First-principles data

Ti₃Ir₂Pt (P4/mmm, #123) ((001) biaxial strain, ε = -2.4%) was studied in HISS+SOC, where its calculated band gap equals 0.00 eV.

Ca₂La₂Rh (P4/mmm, #123) was studied in HSE06, where its calculated band gap equals 0.00 eV.

Al₂PSb (R3m, #160) (under 4 GPa) was studied in PBE0-1/3, where its calculated band gap equals 1.87 eV.

RhGe₂ (Fm3̄m, #225) was studied in HSE06, where its calculated band gap equals 0.00 eV.

Rb₂InGaH₄ (Amm2, #38) was studied in HISS, where its calculated band gap equals 1.75 eV.

Within M08-HX, KZnHgGaSe₄ (I4̄, #82) is found to have a calculated band gap of 3.41 eV.

Within HSE06, MgLu2N (P63/mmc) is found to have a calculated band gap of 0.00 eV.

Ba3Sn2O7 (Cmmm) was studied in HSE06, where its calculated band gap equals 3.43 eV.

Li2MgGeTe4 (I-4) was studied in AM05, where its calculated band gap equals 1.19 eV.

SiGeS₂Se₂ (Imma, #74) was studied in rVV10, where its calculated band gap equals 0.81 eV.

NaAlSbH (P63mc) (on the lattice of NaAlAsH) was studied in HSE06, where its calculated band gap equals 1.54 eV.

Within PBEsol, In₂Al₃As₃Sb₂ (R3m, #160) is found to have a calculated band gap of 0.00 eV.